Calculated properties

the study of a defect (r²SCAN, along one configuration coordinate) predicts that vanadium at the molybdenum position in Mo1 Nb2 O8 (P1) has a full width at half-maximum (FWHM) of the defect-related PL band at 300 K of 0.64 eV and a Huang-Rhys factor of the defect of 15.1.
r2SCAN predicts that Sr2Pt5Cu5 (Pmmm) has a net magnetization of 0.00 Bohr magnetons per atom.
r2SCAN predicts that Ca1 O6 Pt1 Te1 (P312) has a calculated band-gap energy of 2.73 eV.
r2SCAN predicts that Au16 C1 Pd40 Ta8 (P4mm) (spin-unpolarized) has a mass density of 14.46 g/cc, an atomization energy per atom of 4.75 eV/atom and a total density of states (TDOS) at EF of 0.448 per eV per atom.
r2SCAN gives Co1 S1 (F-43m) a net magnetization of 0.00 Bohr magnetons per atom.
r2SCAN gives Zn4TeSe2S (I-42m) a mean atomic volume of 23.2 Å³/atom.
r2SCAN gives O1 Ti3 Zn1 (Pm-3m) a rigidity modulus of 55 GPa and a modulus of elasticity of 147 GPa.
r2SCAN gives Cu2 Fe3 Mn3 (Pmmm) (remark: the magnetic order is undecided) a net magnetization of 1.41 Bohr magnetons per atom.
r²SCAN+U ΔSCF, scaled to measurement predicts that Al3 La1 Mg1 O7 (Cmm2) has a predicted lowest Ce³⁺ 4f → 5d excitation energy of 3.48 eV.
the study of a defect (r²SCAN, against HSE06's band edges) predicts that the C_{i} defect in Ge2 O6 Sn1 (C2/c) has a defect formation energy for a midgap Fermi level, minimized over the allowed atomic chemical potentials of 2.30 eV and an energy to form the interstitial from its elemental reservoir at a mid-gap Fermi level of 2.30 eV.
r²SCAN+rVV10 gives Cd2 I1 Sb1 (I-42d) a net magnetization of 0.00 Bohr magnetons per atom.
r2SCAN gives Er1 O9 Ta3 (P21/m) a rigidity modulus of 115 GPa and a modulus of elasticity of 294 GPa.
HSE06 gives O6 Sb1 Sr2 Y1 (P21/c) a minimum direct CB1–CB2 splitting near the CBM (HSE06, up to 5 eV) of 0.20 eV.
the study of adsorption in HSE06 (starting from r²SCAN's structures) gives the (0001) surface of C1 Ga2 Mo2 (P63/mmc) a HSE06-calculated hydrogen adsorption energy ΔE_H of -0.57 eV, a HSE06-calculated chlorine adsorption energy ΔE_Cl of -1.45 eV and a ΔΔE_ads(H − Cl) from HSE06 hybrid DFT of 0.88 eV.
r2SCAN predicts that the (110) surface of Au1 Be2 Rh1 (Fm-3m) has an energy of hydrogen adsorption with the regularized-restored SCAN (r²SCAN) functional of -0.48 eV, a CO adsorption energy (r2SCAN) of -1.85 eV and a r2SCAN adsorption energy of H relative to that of CO of 1.37 eV.
r2SCAN predicts that Ge1 O8 Sr6 (Fm-3m) has a mass density of 4.80 g/cc, an energy above the convex hull of competing phases of 143 meV per atom and an atomization energy per atom of 5.22 eV/atom.